* amorphous In-Ga-Zn-O (In:Ga:Zn = 2:1:2), In atom (bonded to 4 O and 1 H; to 4 O without the defect; 2.07 Å from the defect) at interstitial H (charge -1; as H on metal; nearest metals Zn at 1.6 Å, In at 2.1 Å, In at 2.6 Å, In at 3.0 Å and In at 3.4 Å): LAK on r2SCAN geometries (remark: such values missed their lab check, which had only other elements; a learned potential made the glass; usually not the lowest form at this charge; the sign means little, as η is near 1) ¹¹⁵In nuclear quadrupole coupling constant (C_Q) 175 MHz
* pristine GaP(110) surface, etch step CF3I(g) → CF2 (on 1 Ga) + F (on 1 Ga) + I (on 1 P) (CF3I breaking its C-I bond), A = 1.25 nm² per surface cell: r2SCAN+rVV10 I-C separation at the saddle point (bond broken in the reaction) 2.68 Å, lower bound on the imaginary frequency of the first-order saddle point 127 cm-1
* the gas-phase ligand exchange AlHCl2 + SiH4 → AlH2Cl + SiH3Cl: ωB97X-D3(BJ) r_Al–H (new bond in product 1) 1.57 Å, first-product Mayer bond order for the newly created Al–H bond 0.95, partial atomic charge (Hirshfeld) on Al in product 1 0.52 e, newly formed Si–Cl bond distance in product 2 2.05 Å, Mayer bond order between the newly bonded Si and Cl atoms in the second product 1.13, Hirshfeld (stockholder) charge on the second product's Si atom 0.34 e
* elementary step Hf(NH2)(HF)F2* → Hf(NH2)F2* + HF* on HfN(100) with mixed Hf/N termination: optB88-vdW//rev-vdW-DF2 (remark: the same calculation in rev-vdW-DF2 missed its lab check; freeing the products takes more than this barrier; a reactant or product has no intact minimum) ETS − EIS, with the adsorbed reactant as initial state 0.01 eV
* amorphous InGaZnO4, In atom (neighbours O at 2.10, 2.13, 2.16, 2.17 and 2.47 Å; nearest metal Ga at 2.96 Å; 2.15 Å from the defect) with the most spin in its sphere at an O vacancy with one H 2.9 Å away (charge 0; as H on metal; the missing O was bonded to 3 In and 1 Ga; the metals nearest to the vacant site are In at 1.8 Å, In at 2.2 Å, Ga at 2.2 Å, In at 3.4 Å and In at 3.6 Å): HSE06 on r2SCAN geometries (remark: a learned potential made the glass; it may ionize in a larger cell; this form is never the stable one in HSE06) spin-up minus spin-down s-electron count in the atomic PAW sphere 0.070 electrons, α minus β p-electron population in the atom's PAW sphere 0.045 electrons, d spin density integrated over the atom's PAW sphere 0.012 electrons
* amorphous ternary oxide containing gallium and zinc in a mole ratio of 2 to 1, Ga atom (with a share of the trapped electrons; neighbours O at 1.92, 2.02 and 2.03 Å; nearest metal Zn at 2.49 Å; 3.87 Å from the defect) at an O vacancy holding one H (charge -1; as H on metal; the missing O was bonded to 2 Ga and 1 Zn; nearest metals Ga at 1.7 Å, Zn at 2.0 Å, Ga at 2.5 Å, Zn at 3.0 Å and Ga at 3.1 Å): HSE06 on r2SCAN geometries (remark: such values missed their lab check; a learned potential made the glass; metals trap two of the electrons) C_Q(⁷¹Ga) -33.1 MHz, electric field gradient asymmetry parameter 0.51
* the gas-phase ligand exchange Cu(iPr-amd) + AlI3 → CuI + Al(iPr-amd)I2, iPr-amd: N,N'-diisopropylacetamidinate: r2SCAN-D4//ωB97X-D3(BJ) (remark: not checked against measurements) ΔH_rxn at 298 K -187.2 kJ mol⁻¹
* fluorinated (-111) facet of m-ZrO2 carrying 18.0 F per square nanometre, reaction Zr* + 4 F* + Hhfac(g) → Zr vacancy + ZrF3(hfac)(g) + HF(g) at a top Zr atom (originally bonded to 6 F; already out on the surface, 6.4 Å from its lattice site), 1.33 nm² cell of a rebuilt version of the surface: r2SCAN+rVV10 (remark: this method missed its lab check on which materials etch; the surface has many rebuilt forms, and lower ones may exist; the surface is metastable, as it has a lower form) energy of the overall reaction per atom removed 2.44 eV
* cluster of 6 Zn atoms on adsorbate-free Si(100) in the p(2×2) buckled-dimer reconstruction, non-reacted adsorption configuration: PBEsol (remark: the same calculation in r2SCAN+rVV10 missed its lab check) energy of the non-flat (heaped or upright) geometry referenced to the flat-lying geometry 1.38 eV
* α-As2Se3, Pt interstitial: r2SCAN+rVV10 with HSE06 band edges (remark: a lower state may be missing) zero-phonon line for electron capture in charge state +2 1.02 eV, lattice relaxation energy for electron capture by the +2 charge state 0.24 eV, classical barrier height Eb for radiationless electron capture at defect charge +2 0.64 eV
* a Ga vacancy near the interface of Al2O3 on Ga-terminated GaAs(001), 0.1 Å into the GaAs from interface 1, the upper cation-terminated (001) face of GaAs against Al2O3, at a site bonded to 2 As + 3 O: HSE06 (remark: one site in one model; includes a wider rearrangement of the stack; the defect moves or rebonds away from this site; not converged with the cell's size; this method missed its lab check; includes rebonding) 1D configuration coordinate offset ΔQ, charge states +1/-1 29.7 amu^½ Å
* Al2O3/Al0.25Ga0.75N(0001), O atom (bonded to 3 Al at 1.74 to 1.90 Å; 2.2 Å from the defect's centre; 3.0 Å into the amorphous Al2O3 from the interface at the Ga face (0001) of Al0.25Ga0.75N) at an O vacancy (charge 0; 3.6 Å into the amorphous Al2O3 from the interface at the Ga face (0001) of Al0.25Ga0.75N) in a stack: r2SCAN ΔSCF on HSE06 geometries (remark: atoms' shifts narrowly missed their lab check; one small model of the interface; the glass has partly ordered) O 1s binding energy shift with respect to the same atom without the defect 0.10 eV
* β-Si3N4 (space group P6_3/m, hexagonal), complex of C at the Si position and a N monovacancy, 3-coordinate N site, mean N–Si bond length 1.74 Å, spin-only moments 1 μB (charge -2) and 0 μB (charge -3), charge -2 in a higher-lying local minimum: r2SCAN + one-dimensional multiphonon theory with HSE06 coupling (remark: it has rearranged away from the named sites; the same atoms are lower as another defect; the repulsion is overstated; depends on where the coupling is taken; such values missed their lab check badly, and real capture can be far faster) direct non-radiative multiphonon capture cross-section for electrons at 300 K, defect initially in charge state -2 3.9e-22 cm²
* pristine wurtzite ZnO(10-10), F atom (in F5Mo; bonded to Mo; F-Mo 1.85 Å; one of 2 alike) of reacted MoF6 (split into F5MoO (with O from the slab, on Zn) and F (on Zn)), adsorbed at an areal density of 0.75/nm²: r2SCAN ΔSCF on r2SCAN+rVV10 geometries (remark: not checked against measurements; other products may be lower; less sure, as electrons probably drifted into a level that the hole pulls down) F 1s BE shift (reference: F attached to Mo in MoF6 vapor) -2.61 eV, final-state term of ΔBE(F 1s) vs. gas-phase MoF6 (reference F bonded to Mo) -0.99 eV
* gaseous FeCp(NH2), name: amido(cyclopentadienyl)iron: binary-encounter-Bethe (BEB) theory on G0W0 levels//ωB97X-D3(BJ) (remark: not checked against measurements) total electron-impact ionization cross section at the peak 18.7 Å², electron energy at the peak of the ionisation cross section 78 eV
* Si3N4 on the polar faces of Al0.25Ga0.75N, N dangling bond (backed by two Si) (charge 0; spin moment 1 μB; 3.4 Å into the amorphous Si3N4 from the interface at the N face (000-1) of Al0.25Ga0.75N; nearest its centre are N at 0.0 Å, Si at 1.7 Å and Si at 1.8 Å) in a stack: PBEsol on HSE06 geometries (remark: atoms' shifts narrowly missed their lab check; one small model of the interface) mean initial-state Si 2p core-electron binding energy shift (ΔCEBE) induced by the defect on 2 atoms lying 3.3 Å from its centre -0.03 eV, initial-state shift in the 1s binding energy of one nitrogen atom caused by the defect centered 3.3 Å away -0.02 eV
* clean TiC(100), ordered monolayer of the thiol C8H18S (R-SH → RS* + ½ H2, R = octyl), 3.57 molecules per square nanometre, with 1 in the computational cell: BEEF-vdW on rev-vdW-DF2 geometries (remark: not checked against measurements) per-molecule reaction energy ΔEr (from the uncoated surface and gaseous reactant, ΔEr < 0 favorable) -0.96 eV, Φ_bare 4.65 eV
* amorphous HfO2 surface at a coverage of 6.7 OH per nm², C atom (in C12H29N3Ta; bonded to 3 H and C; one of 7 alike) of the adsorbed product of the step O-H* + Ta(NtBu)(NEt2)3 → O-Ta(NtBu)(NEt2)2* + HNEt2, adsorbed at an areal density of 0.84/nm²: r2SCAN ΔSCF on r2SCAN+rVV10 geometries (remark: its lab check passed, but had no case like this; one small patch, and a learned potential made the glass; the product may have lower forms) C 1s BE (vs. E_vac of the adsorbate-free surface, one-point calibration to experiment) 289.02 eV
* gaseous SnCl3(hfac), name: trichloro(hexafluoroacetylacetonato)tin: G0W0@ωB97X-D3(BJ)//ωB97X-D3(BJ) (remark: not checked against measurements) vertical ionization energy from occupied level 2 (counted from the HOMO, degenerate levels as one) 11.8 eV, vertical ionization energy from occupied level 3 (counted from the HOMO, degenerate levels as one) 12.1 eV, vertical ionization energy from occupied level 4 (counted from the HOMO, degenerate levels as one) 12.2 eV, vertical ionization energy from occupied level 5 (counted from the HOMO, degenerate levels as one) 12.4 eV, vertical ionization energy from occupied level 6 (counted from the HOMO, degenerate levels as one) 12.6 eV, vertical ionization energy from occupied level 7 (counted from the HOMO, degenerate levels as one) 13.2 eV
* reaction Mo((CH3)3CN)2(N(CH3)2)2* → Mo((CH3)3CN)(N(CH3)2)2* + (CH3)3CN* on Mo(110) precovered with 5.7 CH3 per nm², lateral cell area: 1.75 nm²: r2SCAN+rVV10//rev-vdW-DF2 (remark: the same calculation in rev-vdW-DF2 missed its lab check on clean surfaces' barriers; getting through the layer probably has a higher barrier; it binds differently on the clean surface) transition-state energy relative to that on the clean surface, both referenced to the gas phase 4.27 eV
* a bilayer of GaSe-type Ga2SeTe (Te-Ga-Ga-Se from the bottom) on ZrSe2 in AbC BccB stacking, sites lettered from the bottom, anions in capitals, strained to a common lattice: HSE06 on r2SCAN+rVV10 geometries (remark: not checked against measurements) calculated VBM–CBM gap 0.4 eV
* amorphous ternary oxide containing gallium and zinc in a mole ratio of 1 to 2, Ga atom (neighbours O at 1.83, 1.89 and 1.93 Å; nearest metal Zn at 2.74 Å; 2.14 Å from the defect) with the most spin in its sphere at an O vacancy holding one H (charge 0; as H on metal; the missing O was bonded to 2 Ga and 1 Zn; nearest metals Zn at 1.7 Å, Ga at 2.1 Å, Ga at 2.1 Å, Ga at 3.4 Å and Zn at 3.4 Å): LAK on r2SCAN geometries (remark: not checked against measurements; a learned potential made the glass; it may ionize in a larger cell; the isotropic part lacks core polarization; this form is never the stable one in HSE06) ⁶⁹Ga isotropic hyperfine coupling constant 3380 MHz, ⁶⁹Ga principal hyperfine coupling (smallest in magnitude) 3302 MHz, intermediate-magnitude principal component of the gallium-69 hyperfine interaction 3303 MHz, ⁶⁹Ga hyperfine coupling Azz (largest-magnitude principal value) 3534 MHz
* RhAl (space group Pm-3m), interstitial S, under 1 bar of S2, if no compound forms: PBEsol on rescaled r2SCAN geometries (remark: not checked against measurements; the small cell strains the interstitial, raising its energy) log₁₀ solubility of S (S/host atomic ratio) at 100 °C -65.6, log₁₀ solubility of S (S/host atomic ratio) at 400 °C -38.4, log₁₀ solubility of S (S/host atomic ratio) at 800 °C -25.7
* amorphous In-Ga-Zn-O (In:Ga:Zn = 2:1:1), In atom (neighbours O at 2.17, 2.19, 2.20, 2.24 and 2.26 Å; H at 1.87 Å; nearest metal Ga at 3.15 Å; 1.87 Å from the defect) at an O vacancy with one H 2.2 Å away (charge -1; as H on metal; the missing O was bonded to 1 In and 2 Ga; the metals nearest to the vacant site are Ga at 1.0 Å, Ga at 1.8 Å, In at 2.7 Å, In at 3.0 Å and Zn at 3.4 Å): HSE06 ΔSCF on r2SCAN geometries (remark: not checked against measurements; a learned potential made the glass; metals trap two of the electrons, and in HSE06 such forms are almost never as stable as charge +1; without the cell's charged background, about 0.2 eV higher per unit of positive charge) XPS chemical shift ΔEb of the In 3d level relative to its mean in the defect-free film -0.10 eV